Relaxed structures from a DFT study of interstitial O near the interface of Al2O3 on Al0.25Ga0.75N(0001)

They can include metastable forms and reference structures, such as a clean host or a free molecule. Learned potentials proposed many of the starting structures, and made any amorphous part.

A periodic cell (Al71Ga56H4N75O80, charge +2, net moment 2 μB), relaxed in r2SCAN:
286
Lattice="11.4785 0 0 -0.4415 11.47 0 -0.3357 -0.4538 23.5157" pbc="T T T"
N 3.506 0.891 0.027
N 2.535 3.996 0.115
N 10.944 4.789 0.09
N 7.844 5.495 0.07
N 0.8 10.094 0.055
N 0.369 1.678 0.191
N 8.729 2.392 0.177
N 4.709 6.293 0.199
N 6.922 8.586 0.191
N 3.954 9.337 0.248
N 6.541 0.147 0.348
N 1.736 7.082 0.265
N 10.041 7.847 0.312
N 9.113 10.922 0.338
N 5.612 3.163 0.468
Ga 2.187 2.176 0.732
Ga 10.499 3.002 0.74
Al 5.162 1.36 0.823
Ga 7.447 3.746 0.76
Ga 4.267 4.523 0.813
Ga 1.209 5.258 0.786
Ga 9.584 6.009 0.796
Ga 6.542 6.763 0.785
Al 3.483 7.586 0.836
Ga 0.353 8.354 0.839
Ga 2.559 10.615 0.754
Ga 10.96 11.337 0.802
Al 8.288 0.71 0.908
Ga 8.67 9.086 0.898
Al 5.671 9.818 0.875
N 5.176 1.366 2.745
N 2.162 2.166 2.703
N 10.534 2.968 2.695
N 7.425 3.733 2.73
N 1.246 5.302 2.741
N 6.528 6.795 2.743
N 3.402 7.564 2.727
N 2.556 10.663 2.721
N 10.96 11.368 2.747
N 8.246 0.678 2.792
N 4.309 4.5 2.755
N 9.622 6.014 2.752
N 0.398 8.305 2.783
N 8.729 9.082 2.818
N 5.668 9.888 2.772
Ga 5.648 3.204 3.316
Al 6.52 0.166 3.381
Al 3.426 0.918 3.354
Ga 0.374 1.692 3.354
Ga 8.768 2.477 3.355
Ga 2.536 3.972 3.353
Ga 10.96 4.749 3.371
Ga 7.852 5.519 3.369
Ga 4.755 6.3 3.362
Al 1.684 7.043 3.364
Ga 10.081 7.802 3.38
Ga 6.962 8.571 3.413
Ga 3.869 9.361 3.354
Ga 0.814 10.106 3.398
Ga 9.186 10.874 3.383
N 6.543 0.185 5.319
N 3.401 0.887 5.265
N 0.327 1.714 5.314
N 8.816 2.493 5.307
N 5.659 3.239 5.268
N 2.55 3.97 5.301
N 10.945 4.71 5.329
N 7.832 5.546 5.314
N 4.802 6.322 5.312
N 1.671 7.033 5.261
N 10.046 7.835 5.332
N 3.857 9.386 5.317
N 0.845 10.119 5.348
N 9.201 10.822 5.341
N 6.996 8.558 5.378
Ga 5.147 1.477 5.84
Ga 8.37 0.697 5.858
Al 10.542 2.969 5.943
Ga 7.435 3.739 5.906
Ga 4.319 4.521 5.885
Ga 1.234 5.257 5.95
Ga 9.628 6.024 5.924
Al 6.541 6.787 5.912
Ga 3.423 7.571 5.919
Ga 0.359 8.32 5.94
Al 8.752 9.075 5.938
Ga 5.643 9.852 5.903
Al 2.563 10.622 5.946
Ga -0.062 -0.09 5.968
Ga 2.103 2.19 5.961
N 8.422 0.759 7.844
N 5.123 1.553 7.808
N 10.558 2.92 7.85
N 4.261 4.518 7.823
N 6.552 6.73 7.79
N 8.769 9.086 7.834
N 2.594 10.598 7.847
N -0.045 -0.059 7.928
N 2.088 2.21 7.936
N 7.461 3.673 7.862
N 1.264 5.212 7.92
N 9.64 6.005 7.865
N 3.397 7.578 7.86
N 0.363 8.311 7.888
N 5.544 9.575 7.916
Ga 6.642 0.611 8.203
Ga 5.625 3.328 8.443
Ga 4.754 6.308 8.421
Al 8.838 2.506 8.46
Al 2.579 3.963 8.487
Ga 10.943 4.728 8.516
Ga 7.875 5.492 8.476
Ga 1.668 7.024 8.524
Ga 10.088 7.781 8.522
Ga 7.051 8.465 8.487
Al 3.763 9.288 8.537
Ga 9.228 10.851 8.535
Ga 3.412 0.903 8.55
Al 0.36 1.68 8.552
Ga 0.815 10.087 8.555
O 5.66 10.586 9.039
N 8.819 2.495 10.33
N 4.775 6.273 10.326
N 5.621 3.26 10.367
N 2.671 3.97 10.394
N 7.837 5.514 10.415
N 6.968 8.629 10.395
N 3.805 9.341 10.416
N 3.402 0.874 10.512
N 0.324 1.669 10.494
N 10.908 4.696 10.48
N 1.689 7.013 10.486
N 10.078 7.749 10.462
N 0.856 10.041 10.513
N 9.226 10.856 10.473
Ga 7.425 3.707 10.914
Ga 1.258 5.196 10.911
Al 5.599 9.879 10.922
Al 4.399 4.567 10.979
Ga 6.509 6.815 10.986
Ga 3.484 7.543 11.046
Ga 8.751 9.072 11.03
Ga 2.094 2.227 11.083
Al 10.504 2.94 11.051
Al 2.557 10.569 11.146
Ga -0.041 -0.193 11.211
Ga 8.5 0.761 11.245
Ga 5.087 1.578 11.151
Ga 9.564 5.997 11.181
Ga 0.351 8.248 11.161
N 6.547 0.287 11.269
H 6.562 0.213 12.291
O 7.353 3.329 12.737
O 4.821 4.771 12.702
O 1.217 5.025 12.742
O 5.293 9.694 12.696
O 6.596 7.225 12.756
O 3.817 7.31 12.837
O 9.046 8.923 12.845
O 4.672 2.118 12.921
O 10.442 3.022 12.865
O 2.598 10.762 12.94
O 1.843 2.46 12.986
O 9.039 6.079 13.004
O -0.242 10.705 13
O 0.24 7.885 13.062
Al 5.714 3.44 13.598
Al 8.142 7.591 13.574
Al 8.804 2.825 13.693
Al 0.516 3.617 13.687
Al 5.279 8.127 13.701
Al 0.854 6.397 13.807
Al 4.186 10.571 13.791
Al 3.948 5.848 13.899
Al 3.258 2.275 14.035
Al 10.563 9.167 13.961
Al 1.135 11.175 14.202
O 8.624 1.218 14.484
O -0.341 5.327 14.605
O 5.515 0.32 14.729
O 2.363 6.17 14.741
O 4.042 3.789 14.796
Al 9.353 5.673 14.788
O 6.946 8.503 14.758
O 4.218 9.2 14.874
O 0.38 0.805 15.03
O 3.03 0.786 15.017
O 9.022 3.901 15.032
O 5.092 6.668 14.955
O 9.638 7.579 14.991
O 6.605 2.909 15.083
O 9.457 10.164 15.116
Al 10.109 0.423 15.209
O 0.764 9.679 15.151
Al 6.999 1.054 15.369
O 0.883 3.35 15.414
O 7.556 5.843 15.454
Al 7.98 9.505 15.833
Al 6.502 7.183 16.014
Al 7.502 4.135 16.127
Al 4.473 0.733 16.274
Al -0.116 4.729 16.349
O 7.257 10.999 16.366
Al 0.493 1.917 16.505
Al 4.339 3.944 16.55
Al 2.305 6.364 16.492
Al 4.008 9.003 16.568
O 10.228 1.297 16.722
O 9.732 5.667 16.807
O 2.477 8.106 16.802
Al 0.98 9.158 16.802
Al 9.661 7.461 16.9
O 6.106 1.3 16.969
O 3.809 2.313 17
O 0.7 6.116 16.975
O 7.987 8.135 16.979
O 5.932 4.534 17.13
O 5.303 7.936 17.225
O 3.252 5.134 17.338
O 10.801 8.787 17.316
O 3.908 10.662 17.262
O -0.241 3.384 17.544
O 8.44 3.704 17.656
Al 7.134 0.276 17.88
O 1.5 1.309 17.944
Al 9.563 2.38 17.934
O 1.563 9.841 18.397
Al 9.065 5.249 18.545
O 8.431 1.11 18.645
Al 3.092 2.186 18.59
Al 5.901 4.642 18.914
O 9.72 7.097 18.858
Al 5.06 7.608 18.95
Al 10.252 9.209 18.985
Al 1.487 -0.075 19.13
O 5.867 10.721 19.063
O 2.084 3.565 19.192
Al 2.921 5.213 19.239
O 8.652 10.03 19.209
Al 4.045 10.593 19.18
O -0.661 10.932 19.206
O 4.811 3.25 19.322
Al 0.243 3.351 19.331
O 4.655 5.941 19.317
O 3.733 8.749 19.266
O 1.69 6.56 19.388
O 3.384 0.592 19.45
O 10.525 2.045 19.462
O 10.616 4.819 19.513
Al 1.937 8.369 19.527
Al 9.794 0.388 19.562
O 7.5 5.135 19.566
Al -0.183 6.567 19.68
Al 7.073 9.633 19.731
O 6.488 8.029 19.813
O 0.107 8.431 19.953
O 1.59 -0.302 21.033
Al 5.189 2.886 21.01
O 0.547 3.501 21.213
O 3.045 5.018 21.15
O 3.975 10.552 21.171
O 9.225 0.534 21.29
O 2.041 8.612 21.345
O 6.596 1.981 21.376
O 10.804 6.279 21.447
O 3.53 2.252 21.481
O 8.887 3.741 21.465
O 5.753 4.607 21.454
Al 7.558 5.033 21.51
O 7.201 9.689 21.507
Al 3.214 0.404 21.553
O 7.996 6.829 21.606
O 4.811 7.551 21.601
O 9.998 9.204 21.613
Al 0.465 9.533 21.62
Al 2.246 3.549 21.748
Al 10.571 4.45 21.677
Al 8.277 2.03 21.801
Al 4.458 5.801 21.84
Al 6.613 7.994 21.751
Al 3.669 8.936 21.889
Al 9.616 7.455 21.997
Al 8.722 10.397 22.032
H 0.037 1.202 22.684
H 6.218 -0.308 22.837
H 1.362 6.656 22.759

A periodic cell (Al71Ga56H4N75O80, charge +2, net moment 2 μB), relaxed in r2SCAN:
286
Lattice="11.4785 0 0 -0.4415 11.47 0 -0.3357 -0.4538 23.5157" pbc="T T T"
N 3.507 0.888 0.026
N 2.536 3.992 0.12
N 10.944 4.782 0.089
N 7.844 5.484 0.069
N 0.802 10.087 0.05
N 0.372 1.675 0.19
N 8.727 2.386 0.178
N 4.709 6.284 0.198
N 6.923 8.577 0.188
N 3.954 9.331 0.247
N 6.542 0.141 0.346
N 1.737 7.075 0.26
N 10.045 7.837 0.307
N 9.116 10.917 0.334
N 5.611 3.155 0.472
Ga 2.189 2.172 0.736
Ga 10.497 2.996 0.74
Al 5.163 1.353 0.825
Ga 7.445 3.737 0.766
Ga 4.271 4.515 0.819
Ga 1.208 5.253 0.787
Ga 9.584 6.001 0.795
Ga 6.543 6.752 0.78
Al 3.483 7.577 0.831
Ga 0.356 8.347 0.835
Ga 2.559 10.613 0.75
Ga 10.963 11.333 0.796
Al 8.289 0.703 0.905
Ga 8.676 9.079 0.887
Al 5.674 9.812 0.87
N 5.179 1.356 2.748
N 2.164 2.163 2.707
N 10.53 2.963 2.695
N 7.418 3.72 2.74
N 1.244 5.298 2.742
N 6.529 6.779 2.732
N 3.403 7.553 2.72
N 2.558 10.665 2.716
N 10.966 11.365 2.739
N 8.249 0.668 2.79
N 4.314 4.491 2.764
N 9.621 6.005 2.752
N 0.404 8.3 2.778
N 8.741 9.073 2.802
N 5.673 9.878 2.767
Ga 5.644 3.188 3.339
Ga 3.865 9.355 3.333
Al 6.523 0.157 3.381
Al 3.432 0.918 3.363
Ga 0.372 1.689 3.35
Ga 8.765 2.466 3.358
Ga 2.536 3.972 3.354
Ga 10.959 4.742 3.373
Ga 7.851 5.507 3.371
Ga 4.758 6.295 3.361
Al 1.689 7.038 3.364
Ga 10.087 7.794 3.372
Ga 6.977 8.553 3.385
Ga 0.819 10.103 3.39
Ga 9.194 10.865 3.372
N 6.554 0.155 5.32
N 3.412 0.898 5.279
N 0.32 1.717 5.308
N 8.807 2.479 5.311
N 5.646 3.208 5.3
N 2.545 3.979 5.3
N 10.942 4.703 5.332
N 7.83 5.529 5.317
N 4.807 6.323 5.311
N 1.679 7.033 5.263
N 10.059 7.824 5.324
N 7.027 8.527 5.335
N 3.844 9.382 5.287
N 0.854 10.119 5.339
N 9.219 10.808 5.324
Ga 5.645 9.778 5.843
Ga 8.385 0.678 5.851
Ga 5.182 1.425 5.886
Ga 7.426 3.725 5.917
Ga 4.314 4.522 5.889
Ga 9.626 6.018 5.921
Al 6.549 6.781 5.907
Ga 3.43 7.579 5.92
Ga 0.366 8.322 5.933
Al 8.766 9.064 5.92
Al 2.569 10.629 5.938
Ga -0.05 -0.09 5.955
Ga 2.092 2.204 5.953
Al 10.527 2.965 5.951
Ga 1.228 5.263 5.953
N 8.461 0.688 7.835
N 4.239 4.569 7.822
N 6.553 6.762 7.792
N 8.78 9.084 7.824
N 5.63 9.725 7.81
N 2.607 10.627 7.839
N 0.006 -0.048 7.916
N 4.959 1.644 7.875
N 2.005 2.276 7.92
N 10.495 2.919 7.857
N 7.438 3.68 7.866
N 1.252 5.253 7.923
N 9.633 6.011 7.861
N 3.437 7.662 7.868
N 0.367 8.325 7.882
Ga 6.869 -0.137 8.169
Ga 4.752 6.345 8.419
Al 8.761 2.461 8.469
Ga 5.613 3.382 8.459
Al 2.561 4.002 8.488
Ga 10.925 4.729 8.513
Ga 7.87 5.503 8.473
Ga 1.694 7.068 8.517
Ga 10.093 7.779 8.516
Ga 7.029 8.508 8.463
Al 3.876 9.395 8.504
Ga 0.847 10.086 8.549
Ga 9.319 10.835 8.52
Ga 3.259 0.949 8.555
Al 0.315 1.71 8.552
O 5.679 0.928 8.976
N 8.8 2.506 10.337
N 4.773 6.311 10.33
N 5.608 3.322 10.376
N 2.658 4.004 10.393
N 7.833 5.546 10.414
N 6.957 8.703 10.384
N 3.896 9.439 10.395
N 3.349 0.917 10.508
N 0.308 1.693 10.496
N 10.902 4.719 10.48
N 1.709 7.056 10.484
N 10.083 7.766 10.459
N 0.877 10.054 10.508
N 9.254 10.868 10.458
Ga 7.41 3.73 10.916
Ga 1.253 5.231 10.905
Ga 5.133 1.55 11.005
Al 4.384 4.595 10.989
Ga 6.508 6.843 10.979
Ga 3.501 7.601 11.024
Ga 8.769 9.097 11.023
Ga 2.081 2.262 11.092
Al 10.486 2.96 11.05
Al 5.616 9.841 11.104
Al 2.57 10.619 11.131
Ga -0.024 -0.172 11.209
Ga 8.51 0.767 11.238
Ga 9.56 6.016 11.182
Ga 0.357 8.274 11.162
N 6.577 0.236 11.272
H 6.586 0.172 12.295
O 7.351 3.353 12.737
O 4.793 4.789 12.719
O 1.208 5.035 12.736
O 6.576 7.292 12.742
O 3.814 7.372 12.827
O 9.034 8.941 12.842
O 5.276 9.736 12.81
O 4.693 2.09 12.857
O 10.436 3.037 12.865
O 2.578 10.751 12.924
O 1.846 2.46 12.996
O 9.016 6.1 13.003
O -0.252 10.708 12.998
O 0.229 7.889 13.056
Al 5.696 3.416 13.585
Al 8.126 7.613 13.575
Al 8.795 2.839 13.697
Al 0.52 3.618 13.683
Al 0.847 6.404 13.804
Al 5.26 8.166 13.754
Al 3.944 5.905 13.87
Al 4.122 10.625 13.865
Al 3.297 2.22 13.989
Al 10.552 9.168 13.964
Al 1.125 11.157 14.196
O 8.636 1.226 14.485
O -0.35 5.349 14.604
O 2.367 6.175 14.73
O 5.53 0.34 14.764
O 4.068 3.7 14.792
Al 9.344 5.688 14.783
O 6.936 8.516 14.775
O 4.174 9.224 14.92
O 3.073 0.721 14.984
O 0.396 0.797 15.044
O 9.026 3.917 15.034
O 5.083 6.692 14.953
O 9.622 7.593 14.992
O 6.628 2.906 15.071
O 0.751 9.661 15.146
O 9.453 10.171 15.119
Al 10.117 0.429 15.208
Al 7.016 1.071 15.384
O 0.852 3.354 15.414
O 7.546 5.851 15.458
Al 7.979 9.515 15.847
Al 6.5 7.19 16.026
Al 7.501 4.136 16.122
Al 4.496 0.737 16.3
Al -0.132 4.728 16.344
O 7.262 11.01 16.382
Al 0.489 1.922 16.512
Al 4.334 3.915 16.538
Al 2.304 6.353 16.487
Al 3.993 9.006 16.613
O 10.228 1.299 16.723
O 9.724 5.675 16.811
O 2.466 8.094 16.82
Al 0.97 9.149 16.801
Al 9.651 7.465 16.906
O 6.121 1.323 16.992
O 3.797 2.29 17.009
O 0.699 6.107 16.969
O 7.981 8.141 16.989
O 5.924 4.518 17.12
O 5.299 7.931 17.236
O 3.251 5.117 17.323
O 10.792 8.787 17.319
O 3.918 10.672 17.293
O -0.245 3.387 17.55
O 8.44 3.704 17.654
Al 7.139 0.285 17.897
Al 9.565 2.382 17.94
O 1.495 1.307 17.952
O 1.559 9.839 18.392
Al 9.062 5.247 18.547
Al 3.087 2.18 18.6
O 8.437 1.117 18.658
Al 5.897 4.631 18.903
O 9.717 7.099 18.865
Al 5.06 7.6 18.96
Al 10.25 9.205 18.992
Al 1.485 -0.08 19.133
O 5.874 10.726 19.079
O 2.082 3.563 19.192
Al 2.921 5.206 19.233
O 8.652 10.03 19.21
Al 4.054 10.598 19.201
O -0.661 10.927 19.213
O 4.808 3.242 19.322
Al 0.244 3.351 19.333
O 4.653 5.931 19.31
O 3.736 8.75 19.261
O 1.691 6.554 19.382
O 3.38 0.589 19.465
O 10.532 2.043 19.467
O 10.612 4.817 19.515
Al 1.938 8.364 19.518
Al 9.799 0.388 19.567
O 7.493 5.129 19.562
Al -0.182 6.563 19.68
Al 7.076 9.629 19.734
O 6.491 8.024 19.814
O 0.111 8.425 19.951
O 1.589 -0.309 21.036
Al 5.189 2.882 21.011
O 3.044 5.015 21.148
O 0.549 3.501 21.215
O 3.977 10.547 21.175
O 9.227 0.53 21.294
O 2.045 8.605 21.338
O 6.596 1.976 21.374
O 10.809 6.274 21.447
O 3.53 2.251 21.485
O 8.887 3.736 21.463
O 5.751 4.601 21.457
Al 7.556 5.024 21.509
O 7.204 9.682 21.509
Al 3.212 0.402 21.554
O 7.997 6.819 21.605
O 4.811 7.544 21.595
O 9.999 9.195 21.607
Al 0.468 9.525 21.617
Al 10.571 4.446 21.677
Al 8.276 2.025 21.802
Al 2.247 3.547 21.753
Al 4.456 5.794 21.841
Al 6.615 7.986 21.75
Al 3.669 8.929 21.889
Al 9.617 7.446 21.992
Al 8.725 10.391 22.029
H 0.041 1.203 22.684
H 6.217 -0.311 22.835
H 1.36 6.645 22.755

A periodic cell (Al71Ga56H4N75O80, charge +1, net moment 1 μB), relaxed in r2SCAN:
286
Lattice="11.4785 0 0 -0.4415 11.47 0 -0.3357 -0.4538 23.5157" pbc="T T T"
N 3.486 0.89 0.018
N 5.571 3.182 0.04
N 2.525 4.003 0.123
N 10.944 4.802 0.106
N 7.836 5.502 0.064
N 0.795 10.097 0.063
N 0.352 1.686 0.193
N 8.716 2.405 0.154
N 4.705 6.293 0.203
N 6.914 8.599 0.188
N 6.53 0.17 0.323
N 1.729 7.088 0.274
N 10.035 7.851 0.327
N 3.942 9.334 0.257
N 9.106 10.928 0.337
Al 5.167 1.464 0.725
Ga 2.176 2.183 0.72
Ga 10.474 3.014 0.733
Ga 7.339 3.728 0.678
Ga 4.316 4.468 0.764
Ga 1.215 5.26 0.794
Ga 9.565 6.006 0.799
Ga 6.531 6.769 0.775
Al 3.48 7.576 0.84
Ga 0.349 8.359 0.847
Ga 2.557 10.629 0.756
Ga 10.951 11.345 0.802
Al 8.276 0.727 0.883
Ga 8.66 9.096 0.896
Al 5.658 9.842 0.859
N 5.159 1.399 2.676
N 2.144 2.174 2.701
N 10.517 2.983 2.69
N 7.382 3.744 2.679
N 4.307 4.494 2.729
N 1.236 5.312 2.75
N 6.51 6.808 2.733
N 3.388 7.562 2.729
N 5.647 9.899 2.749
N 2.538 10.676 2.723
N 10.939 11.379 2.75
N 8.229 0.697 2.771
N 9.603 6.023 2.756
N 0.385 8.315 2.791
N 8.714 9.096 2.817
Al 6.485 0.189 3.33
Al 3.431 0.937 3.333
Ga 0.356 1.706 3.343
Ga 8.734 2.51 3.318
Ga 5.629 3.2 3.313
Ga 2.539 3.982 3.334
Ga 7.824 5.518 3.345
Ga 4.742 6.288 3.345
Ga 3.851 9.366 3.334
Ga 10.947 4.762 3.36
Al 1.672 7.052 3.365
Ga 10.063 7.812 3.372
Ga 6.941 8.585 3.395
Ga 0.796 10.121 3.394
Ga 9.157 10.894 3.376
N 6.503 0.176 5.249
N 3.395 0.899 5.26
N 0.302 1.726 5.31
N 8.792 2.533 5.274
N 5.641 3.214 5.284
N 2.538 3.98 5.295
N 10.932 4.732 5.322
N 7.806 5.57 5.303
N 4.787 6.316 5.311
N 1.653 7.046 5.266
N 10.028 7.849 5.327
N 3.814 9.386 5.289
N 0.806 10.136 5.349
N 9.154 10.846 5.348
N 6.978 8.57 5.354
Ga 8.283 0.733 5.795
Ga 5.162 1.434 5.894
Ga 2.086 2.198 5.936
Al 10.519 2.992 5.919
Ga 7.408 3.766 5.893
Ga 4.314 4.508 5.887
Ga 1.224 5.267 5.936
Ga 9.604 6.037 5.907
Al 6.519 6.817 5.904
Ga 3.414 7.576 5.902
Ga 0.336 8.332 5.933
Al 8.724 9.085 5.917
Ga 5.605 9.849 5.884
Al 2.535 10.633 5.92
Ga 11.369 -0.072 5.958
N 8.39 1.137 7.699
N 10.579 2.996 7.833
N 4.276 4.478 7.836
N 6.514 6.834 7.797
N 8.751 9.033 7.82
N 5.488 9.767 7.836
N 2.552 10.601 7.832
N -0.086 -0.047 7.932
N 5.133 1.437 7.867
N 2.04 2.231 7.921
N 7.414 3.8 7.856
N 1.278 5.241 7.918
N 9.621 6.005 7.86
N 3.404 7.583 7.857
N 0.339 8.318 7.893
Al 8.845 2.76 8.45
Ga 5.643 3.233 8.439
Ga 4.749 6.289 8.411
Ga 6.193 0.019 8.537
Ga 3.337 0.926 8.518
Al 0.314 1.707 8.549
Al 2.576 3.97 8.479
Ga 10.964 4.776 8.513
Ga 7.826 5.593 8.475
Ga 1.669 7.049 8.512
Ga 10.068 7.755 8.523
Ga 6.945 8.624 8.45
Al 3.782 9.308 8.476
Ga 0.808 10.091 8.551
Ga 9.324 10.664 8.624
N 8.064 0.266 8.711
N 8.837 2.594 10.307
N 4.774 6.27 10.334
N 5.617 3.236 10.383
N 2.664 3.977 10.394
N 7.81 5.561 10.426
N 6.93 8.745 10.388
N 3.815 9.36 10.376
O 6.051 0.082 10.463
N 3.298 0.887 10.491
N 0.288 1.692 10.503
N 10.905 4.73 10.487
N 1.685 7.025 10.486
N 10.055 7.753 10.472
N 0.867 10.027 10.514
N 9.352 10.814 10.537
Ga 8.412 0.725 10.716
Ga 7.408 3.74 10.939
Ga 1.256 5.208 10.912
Al 4.393 4.558 10.99
Ga 6.498 6.877 10.972
Ga 3.476 7.557 10.998
Al 5.518 9.835 11.035
Ga 4.987 1.563 11.074
Ga 2.049 2.248 11.087
Al 10.493 2.98 11.068
Ga 8.748 9.089 11.075
Al 2.549 10.576 11.133
Ga 0.016 -0.186 11.248
Ga 9.546 6.01 11.2
Ga 0.336 8.248 11.166
H 7.846 0.642 12.155
O 4.756 4.753 12.747
O 1.194 4.997 12.736
O 6.61 7.343 12.734
O 7.341 3.375 12.754
O 3.882 7.451 12.794
O 5.33 9.884 12.759
O 4.716 2.026 12.877
O 10.409 2.993 12.88
O 9.076 8.928 12.874
O 2.601 10.77 12.922
O 1.862 2.435 13.002
O 9.009 6.078 13.03
O -0.216 10.708 13.028
O 0.244 7.863 13.064
Al 5.698 3.387 13.643
Al 8.163 7.611 13.597
Al 0.509 3.591 13.7
Al 5.327 8.265 13.731
Al 8.757 2.856 13.757
Al 3.997 6.004 13.823
Al 0.853 6.37 13.81
Al 4.161 10.711 13.861
Al 3.295 2.182 14.024
Al 10.592 9.164 13.992
Al 1.154 11.143 14.224
O 8.68 1.218 14.486
O -0.346 5.312 14.596
O 2.42 6.163 14.677
O 5.544 0.389 14.815
Al 9.352 5.677 14.827
O 6.973 8.541 14.776
O 4.156 3.556 14.853
O 5.12 6.748 14.93
O 4.245 9.281 14.89
O 3.098 0.688 15.01
O 9.629 7.576 15.006
O 0.442 0.791 15.07
O 6.714 2.894 15.079
O 9.043 3.921 15.081
O 0.764 9.63 15.143
O 9.491 10.178 15.138
Al 10.161 0.44 15.222
Al 7.059 1.06 15.41
O 0.894 3.345 15.42
O 7.538 5.835 15.524
Al 8.016 9.532 15.861
Al 6.522 7.215 16.037
Al 7.503 4.123 16.199
Al 4.524 0.755 16.367
Al -0.097 4.732 16.351
Al 2.363 6.355 16.444
O 7.284 11.015 16.399
Al 0.543 1.921 16.556
Al 4.35 3.869 16.604
Al 4.037 9.025 16.586
O 10.264 1.324 16.723
O 9.759 5.674 16.821
O 2.524 8.098 16.761
Al 0.997 9.105 16.798
O 0.737 6.158 16.868
Al 9.665 7.458 16.928
O 6.165 1.34 17.022
O 7.999 8.152 16.991
O 3.821 2.268 17.135
O 5.934 4.424 17.232
O 5.319 7.936 17.236
O 3.265 5.113 17.308
O 10.811 8.776 17.314
O 3.958 10.664 17.305
O -0.204 3.405 17.56
O 8.482 3.703 17.687
Al 7.166 0.291 17.929
O 1.5 1.316 17.987
Al 9.604 2.384 17.954
O 1.572 9.809 18.377
Al 9.08 5.243 18.572
O 8.489 1.102 18.652
Al 3.272 2.237 18.819
O 9.728 7.101 18.866
Al 5.068 7.58 18.961
Al 10.276 9.214 18.984
Al 1.518 -0.081 19.105
Al 5.89 4.548 19.062
O 5.901 10.711 19.088
O 2.104 3.586 19.216
O 8.677 10.018 19.21
Al 4.084 10.575 19.226
O -0.637 10.926 19.181
Al 0.278 3.353 19.343
Al 2.921 5.219 19.257
O 4.646 5.917 19.316
O 3.744 8.733 19.268
O 1.683 6.562 19.36
O 3.395 0.53 19.473
O 10.556 2.054 19.478
O 4.788 3.19 19.528
O 10.644 4.835 19.512
Al 1.945 8.367 19.534
Al 9.841 0.389 19.573
O 7.524 5.132 19.58
Al -0.181 6.573 19.703
Al 7.103 9.61 19.731
O 6.497 8.014 19.814
O 0.114 8.429 19.96
O 1.576 -0.341 21.023
O 6.701 1.983 21.222
O 0.539 3.514 21.224
O 3.032 5.038 21.179
O 3.98 10.534 21.196
O 9.286 0.528 21.297
O 3.399 2.204 21.43
Al 5.217 2.849 21.418
O 5.785 4.673 21.421
O 2.043 8.589 21.351
O 8.921 3.765 21.471
Al 7.582 5.05 21.514
O 10.813 6.291 21.463
O 7.222 9.683 21.503
Al 3.175 0.379 21.552
O 8.012 6.846 21.609
O 4.815 7.559 21.598
O 10.011 9.202 21.622
Al 0.466 9.521 21.628
Al 10.583 4.464 21.7
Al 8.321 2.037 21.769
Al 2.23 3.552 21.756
Al 4.46 5.811 21.849
Al 6.618 7.995 21.757
Al 3.665 8.924 21.907
Al 9.622 7.463 22.015
Al 8.736 10.398 22.033
H 0.016 1.206 22.686
H 6.225 -0.3 22.812
H 1.357 6.658 22.768
